a-InGaZnO₄ model prepared by cooling at 3 K/ps, O atom (bonded to 2 In and 1 Zn at 1.96 to 2.11 Å), defect-free, quenched sample 8 / r2SCAN with semicore states (remark: such values missed their lab check; a learned potential made the glass; the sign means little, as η is near 1) / oxygen-17 quadrupolar coupling C_Q 4.76 MHz
amorphous In-Ga-Zn oxide (In:Ga:Zn = 10:1:1), O atom (bonded to 4 In at 2.15 to 2.42 Å), defect-free, quenched sample 3 / HSE06 on r2SCAN geometries (remark: such values missed their lab check; a learned potential made the glass) / oxygen-17 quadrupolar coupling C_Q 3.19 MHz
In-Ga-O in the amorphous phase (In:Ga at. ratio 1:2), O atom (bonded to 1 In and 2 Ga at 1.81 to 2.13 Å) (the higher in coupling of 2 such), defect-free, quenched sample 1 / LAK on r2SCAN geometries (remark: such values missed their lab check; a learned potential made the glass) / oxygen-17 quadrupolar coupling C_Q 4.15 MHz
amorphous In-Ga-Zn-O (In:Ga:Zn = 2:2:1), O atom (bonded to 2 Ga and 1 Zn; 3.31 Å from the defect) at interstitial H (charge -1; as a hydroxyl; nearest metals In at 2.5 Å, Zn at 2.5 Å, In at 2.9 Å, Zn at 3.0 Å and In at 3.2 Å) / HSE06 on r2SCAN geometries (remark: such values missed their lab check; a learned potential made the glass; metals trap two of the electrons, and in HSE06 such forms are almost never as stable as charge +1; includes a lasting rearrangement of the glass) / oxygen-17 quadrupolar coupling C_Q 5.49 MHz
amorphous In-Ga-Zn-O (In:Ga:Zn = 2:1:1), O atom (bonded to 1 In, 1 Ga and 1 Zn; 2.77 Å from the defect) at an O vacancy holding one H (charge +1; as H on metal; the missing O was bonded to 1 In and 2 Ga; nearest metals In at 1.9 Å, Ga at 2.4 Å, Ga at 2.7 Å, Zn at 3.2 Å and Zn at 3.3 Å) / HSE06 on r2SCAN geometries (remark: such values missed their lab check; a learned potential made the glass) / oxygen-17 quadrupolar coupling C_Q 5.35 MHz
In-Ga-O in the amorphous phase (In:Ga at. ratio 1:1), O atom (neighbours Ga at 1.85 Å (which has 6 O), Ga at 1.96 Å (5 O), In at 2.01 Å (5 O); 2.88 Å from the defect) at an O vacancy holding one H (charge -1; as H on metal; the missing O was bonded to 1 In and 2 Ga; nearest metals Ga at 1.9 Å, Ga at 2.1 Å, In at 2.2 Å, In at 3.5 Å and Ga at 3.7 Å) / HSE06 on r2SCAN geometries (remark: such values missed their lab check; a learned potential made the glass; metals trap two of the electrons, and in HSE06 such forms are almost never as stable as charge +1) / oxygen-17 quadrupolar coupling C_Q 5.47 MHz / asymmetry parameter η of the electric field gradient tensor 0.28
In-Ga-O in the amorphous phase (In:Ga at. ratio 1:5), O atom (bonded to 3 Ga; 3.70 Å from the defect) at an O vacancy holding one H (charge -1; as H on metal; the missing O was bonded to 1 In and 2 Ga; nearest metals Ga at 1.9 Å, In at 2.0 Å, Ga at 2.4 Å, Ga at 3.4 Å and Ga at 3.6 Å) / LAK on r2SCAN geometries (remark: such values missed their lab check; a learned potential made the glass; metals trap two of the electrons, and in HSE06 such forms are almost never as stable as charge +1) / oxygen-17 quadrupolar coupling C_Q 5.49 MHz
amorphous In-Ga-Zn-O (In:Ga:Zn = 1:1:2), O atom (bonded to 3 Zn; to 4 Zn without the defect; 3.40 Å from the defect) at interstitial H (charge +1; as a hydroxyl; nearest metals Zn at 2.2 Å, Zn at 2.4 Å, Zn at 2.5 Å, Ga at 2.5 Å and In at 2.7 Å) / HSE06 on r2SCAN geometries (remark: such values missed their lab check; a learned potential made the glass) / oxygen-17 quadrupolar coupling C_Q 3.13 MHz
amorphous In-Ga-Zn oxide (In:Ga:Zn = 1:3:6), O atom (bonded to 2 Ga and 1 Zn; 3.93 Å from the defect) at interstitial H (charge +1; as a hydroxyl; nearest metals Zn at 2.4 Å, Zn at 2.5 Å, Zn at 2.5 Å, Zn at 2.6 Å and Ga at 2.8 Å) / HSE06 on r2SCAN geometries (remark: such values missed their lab check; a learned potential made the glass) / oxygen-17 quadrupolar coupling C_Q 5.74 MHz
Ga-Zn-O in the amorphous phase (Ga:Zn at. ratio 1:2), O atom (bonded to 1 Ga and 2 Zn at 1.85 to 1.98 Å), defect-free, quenched sample 2 / HSE06 on r2SCAN geometries (remark: such values missed their lab check; a learned potential made the glass) / oxygen-17 quadrupolar coupling C_Q 5.00 MHz
amorphous In-Ga-Zn-O (In:Ga:Zn = 3:1:2), O atom (bonded to 2 In and 2 Zn at 2.02 to 2.39 Å), defect-free, quenched sample 5 / LAK on r2SCAN geometries (remark: such values missed their lab check; a learned potential made the glass) / oxygen-17 quadrupolar coupling C_Q 4.15 MHz
Ga-Zn-O in the amorphous phase (Ga:Zn at. ratio 5:1), O atom (bonded to 2 Ga and 1 Zn; 2.60 Å from the defect) at an O vacancy holding one H (charge -1; as H on metal; the missing O was bonded to 3 Ga; nearest metals Ga at 1.5 Å, Ga at 1.7 Å, Ga at 2.1 Å, Ga at 3.2 Å and Ga at 3.4 Å) / r2SCAN (remark: such values missed their lab check; a learned potential made the glass; metals trap two of the electrons, and in HSE06 such forms are almost never as stable as charge +1) / oxygen-17 quadrupolar coupling C_Q 5.33 MHz / asymmetry parameter η of the electric field gradient tensor 0.31